DFT results

Compound & Space group & System & Method & Remark & Surface formation energy [J m⁻²] \\
\hline
tetragonal Fe$_4$Pd$_3$Au & I4/mmm, tetragonal & (112) surface & r²SCAN & - & 1.87 \\
hexagonal Na$_3$Li$_3$ZnO$_4$ & P6$_3$mc, hexagonal & (11$\bar{2}$0) surface & r²SCAN & perhaps lowered by a distortion & 0.57 \\